Computed values

1. ordered Sn0.25Si0.25Ge0.5 [P3m1], P3m1 site ordering, fraction of unlike pairs = 33%: GFN1-xTB (tight binding) average volume per atom 25.5 Å^3/atom
2. ordered In0.75Ga0.25N [P1], Cm site ordering, fraction of unlike pairs = 42%: r²SCAN length of lattice vector a 3.454 Å, b-axis lattice constant 5.999 Å, cell length c 6.578 Å, mass per unit volume 6.719 g/cm3, mean nearest-neighbour distance 2.054 Å
3. ordered InSb0.25As0.75 [Cmmm]: SevenNet-l3i5 (machine-learned potential) average volume per atom 25.1 Å^3/atom
4. Ta2Nb2CN3 [P-6m2], (0001)-plane biaxial strain: -0.8%: GGA-PBE average volume per atom 11.0 Å^3/atom
5. wurtzite GaAs [P63mc]: GW (G₀W₀@PBE) theoretical E_gap 1.18 eV [lab value: GaAs (phase not stated): band gap 1.43 eV (E0 gap)]
6. m-Li2ZrO3: DFT-LDA average electron effective mass 0.68 m0
7. ordered Mo0.25W0.75S2 [Imm2]: GFN1-xTB (tight binding) average volume per atom 17.2 Å^3/atom
8. ordered W0.5Mo0.5N [P63/mmc], uniaxial [0001] strain of -0.75%: r²SCAN theoretical E_gap 0.00 eV